DFT results

We ran PET-MAD-S 1.6 (machine-learned potential) on tetragonal Ga4NbTiV4 (P4/m, #83) and found that its bulk modulus B0 is 151 GPa. We ran HSE on the (101) facet of tetragonal Ni2SrGe2 (I4/mmm, #139) (15.3 Å thick) (remark: doubtful: it includes the strain energy of another functional's geometry) and found that its surface energy per unit area is 0.95 J/m². When the (11-20) facet of trigonal Fe2Si (diiron silicide) (P-3m1, #164) (3.9 Å thick) is calculated with GGA-PBEsol, the ⟨dNN⟩ is 2.391 Å, the geometric slab thickness excluding atomic radii is 2.319 Å and the shortest interatomic distance is 2.385 Å. When D03 GaFe3 is calculated with r²SCAN (remark: doubtful: the average over energy may be far from the value at the Fermi level itself, and can even change the other way), the density of electronic states g(E) within roughly 0.4 eV on either side of the Fermi level is 0.746 states/eV per atom and the spin polarisation in the vicinity of the Fermi level is -55.83 %. We ran r²SCAN on a (001)-oriented slab of PdV (thickness ≈ 12 Å, Ni substituted for the outermost Pd) and found that its work function is 4.94 eV. When the Au_i^{×} defect in orthorhombic Au3Zr (Pmmn, #59) (32-atom simulation cell) is calculated with GGA-PBEsol, the density of electronic states g(E) within roughly 0.4 eV on either side of the Fermi level is 0.400 states/eV per atom. When the Ga_Al^{×} defect (next to 4 P) in monoclinic Al3Ga3P5As (P2, #3) (24-atom simulation cell) is calculated with r²SCAN, the calculated largest Eg near the Fermi energy is 1.792 eV and the calculated HOMO-LUMO gap is 1.792 eV. We ran r²SCAN on the Sn_Mg defect (next to 2 Ag, 1 Au, 5 La and 4 Mg) in orthorhombic AgAuLa2Mg4 (Amm2, #38) (1 in every 16 substituted) and found that its density of electronic states g(E) within roughly 0.4 eV on either side of the Fermi level is 0.600 states/eV per atom. When the Cr_Ga defect (site 1 of 2) in hexagonal GaSe (gallium selenide) (P-6m2, #187) (1 in every 16 substituted) is calculated with HSE06+D3(BJ) (remark: doubtful: it includes the strain energy of another functional's geometry), the substitution energy E_sub is 1.53 eV. When the (010) facet of orthorhombic SnAg2Se3 (Cmc2_1, #36) (3.7 Å thick) is calculated with LDA, the VBM depth below vacuum is 5.36 eV. We ran HSE on the S_N defect (site 1 of 5) in rhombohedral Cr3Hf4C2N5 (R3m, #160) (6.67% S doping) (remark: doubtful: the cells may differ in a second way, such as a distortion that only some of them made, so their differences needn't come from the stated change) and found that its net spin magnetisation per cell is 24.65 μ_B and its maximum spin magnetic moment on a single atom is 2.749 μ_B. We ran r²SCAN on the Lu_Ta defect in wolframite-type scandium tantalate (12.5% Lu doping) and found that its cell length a is 4.821 Å, its unit-cell parameter b is 5.726 Å, its c is 5.153 Å, its mean distance between the dopant and its 6 nearest neighbours is 2.170 Å and its relative change in mean atomic volume is 1.798 %.